R-phase BiFeO3; r2SCAN (remark: not the ground state; doubtful: it includes the strain energy of another functional's geometry); formation energy per atom -1.43 eV/atom
ordered In0.75Ga0.25As (space group R3m, no. 160); PBE+D3(BJ); mean atomic volume 27.7 Å3/atom
Ti2NbVCr2N6 (space group P3m1, no. 156), (1+1) SL; LDA; electronic DOS in a window of about ±0.4 eV centered on the Fermi energy 0.644 states/eV per atom; DOS spin polarization near EF 17.33 %; max. atomic spin moment ms 1.918 μ_B
Al2PbGeI2, 2D sheet, bilayer, 0° twist, I atop Pb; LDA; electronic DOS in a window of about ±0.2 eV centered on the Fermi energy 0.342 states/eV per atom
ordered Ta0.5Nb0.5O2F (space group Pmma, no. 51), (2+2) SL; PBEsol (remark: doubtful); average electron effective mass 0.53 m0
ordered Hf0.5Zr0.5O2 (space group P-4m2, no. 115); GLLB-SC (remark: doubtful); hole effective mass (harmonic mean over directions) 1.612 m0
ZrWN2 (space group P-3m1, no. 164); PBEsol; electronic DOS in a window of about ±0.4 eV centered on the Fermi energy 0.333 states/eV per atom
BiSbSTe2, 2D sheet; PBE+D3(BJ) (remark: doubtful); ionisation energy 5.09 eV
BiSbSe2Te, 2D sheet, 2L, parallel orientation, Se eclipsing Se; r2SCAN+rVV10; ionisation energy 5.70 eV
ordered Ta0.5Nb0.5Sb2 (space group P2/m, no. 10), (1+1) SL; WC; electronic DOS in a window of about ±0.4 eV centered on the Fermi energy 0.223 states/eV per atom
Cu2OS (space group P-4m2, no. 115); PBE; electronic DOS in a window of about ±0.4 eV centered on the Fermi energy 0.435 states/eV per atom
CoPt2Cu3 (space group P3m1); PBEsol; mean atomic volume 12.7 Å3/atom
InAl2N3 (space group Imm2, no. 44); HSE06@PBE; calculated band-gap energy 2.75 eV
ordered CdTe0.25S0.25Se0.5 (space group P3m1, no. 156), (1+1) SL; PBEsol; mean atomic volume 28.8 Å3/atom
ordered WSSe0.75Te0.25 (space group Pm, no. 6); r2SCAN+D3(BJ); crystallographic density Dx 8.572 g cm⁻³; mean nearest-neighbour (NN) spacing 2.463 angstrom; unit-cell edge length a 5.631 angstrom; lattice parameter b 3.259 angstrom; lattice parameter c 12.96 angstrom; cell angle beta (conventional cell) 90.38 degrees
WSeTe, 2D sheet, bilayer, one layer rotated by 180°, Te directly above Se; HSE06@PBE (remark: doubtful); conduction band minimum below the vacuum level 4.12 eV